First-principles data

Ni3Si (trinickel silicide) (Pm-3m), Ga at the Si position, chemical-potential range limited by precipitation of the pure elements or by vacancies forming spontaneously, without other compounds as competing phases; RPBE on r2SCAN geometries (remark: not checked against measurements); Ga impurity formation energy in the Ni-rich limit, referenced to bulk Ga -1.13 eV; Ga impurity formation energy in the Si-rich limit, referenced to bulk Ga 0.58 eV
NbC (columbium carbide) (Fm-3m), Cd interstitial defect; PBEsol on r2SCAN geometries (remark: not checked against measurements; the ideal crystal is unstable in this method; it pushes an atom of C off its site); solution energy of Cd relative to bulk Cd 9.80 eV
Al3Ni2 (P-3m1), Si at the Ni position, chemical-potential range limited by precipitation of the pure elements or by vacancies forming spontaneously, without other compounds as competing phases; RPBE on r2SCAN geometries (remark: not checked against measurements); Si impurity formation energy in the Ni-rich limit, referenced to bulk Si 1.69 eV; Si impurity formation energy in the Al-rich limit, referenced to bulk Si 0.20 eV
interstitial Bi atom in porous organosilicate glass (SiCOH) with two methyls per three Si atoms, charge state -1, E_F at midgap, averaged over the lowest-energy site of each cell; PBEsol on r2SCAN geometries (remark: not checked against measurements; the glass is a bond-switching model); solution energy relative to bulk Bi 4.02 eV; solution energy relative to a free Bi atom 1.12 eV
an extra Zr atom in amorphous NbN, relaxed from the largest voids, mean over sites; DFT-r2SCAN (remark: not checked against measurements; a learned potential made the glass; an estimate, as the glass settled further at some sites); solution energy relative to bulk Zr -0.97 eV
Nb2N (niobium subnitride) (P-31m), V_N–O complex, lowest-energy N site, O coordinated by 6 Nb, vacancy formation energy included, O referenced to O2 gas and N to the pure element; RPBE on rescaled r2SCAN geometries (remark: not checked against measurements); dissolution energy neglecting zero-point vibrations -0.60 eV; zero-point-corrected dissolution energy (zero-point term from r²SCAN) -0.56 eV
ZrB2 (P6/mmm), Pt on B's site, rich limits set by the pure elements or spontaneous vacancies, ignoring other compounds; RPBE on r2SCAN geometries (remark: not checked against measurements; may not be converged with the cell's size); Pt impurity formation energy in the Zr-rich limit, referenced to bulk Pt 2.05 eV; Pt impurity formation energy in the B-rich limit, referenced to bulk Pt 3.55 eV
an extra Au atom in fluorosilicate glass (SiOF) with 7% F, charge +2, Fermi level at mid-gap, mean over cells' lowest sites; PBEsol on r2SCAN geometries (remark: not checked against measurements; the glass is a bond-switching model); solution energy relative to bulk Au 7.18 eV; solution energy relative to a free Au atom 3.45 eV
one excess Mn atom in hydrogenated a-SiCN at 39 at.% H, charge state +2, E_F at midgap, averaged over the lowest-energy site of each cell; r2SCAN+rVV10 on r2SCAN geometries (remark: not checked against measurements; the glass is a bond-switching model; the glass settled further in some cells); solution energy relative to bulk Mn 2.76 eV; solution energy relative to a free Mn atom -0.70 eV
NbAl3 (niobium trialuminide) (I4/mmm), V_Al–Cl complex, most favorable of the nonequivalent Al sites, Cl surrounded by 4 Nb and 8 Al, counting the cost of creating the vacancy, chemical potentials of Cl from gaseous Cl2 and of Al from its elemental phase; RPBE on rescaled r2SCAN geometries (remark: not checked against measurements); dissolution energy neglecting zero-point vibrations 3.19 eV; zero-point-corrected dissolution energy (zero-point term from r²SCAN) 3.20 eV
an extra Rh atom in amorphous TiSi2O6, charge +1, Fermi level at mid-gap, mean over cells' lowest sites; r2SCAN+rVV10 on r2SCAN geometries (remark: not checked against measurements; a learned potential made the glass; the glass settled further in some cells); solution energy relative to bulk Rh 1.81 eV; solution energy relative to a free Rh atom -3.98 eV
CoSi2 (cobalt disilicide) (Fm-3m), Os at the Si position, chemical-potential range limited by precipitation of the pure elements or by vacancies forming spontaneously, without other compounds as competing phases; optB86b-vdW on r2SCAN geometries (remark: not checked against measurements); Os impurity formation energy in the Co-rich limit, referenced to bulk Os 0.36 eV; Os impurity formation energy in the Si-rich limit, referenced to bulk Os 1.03 eV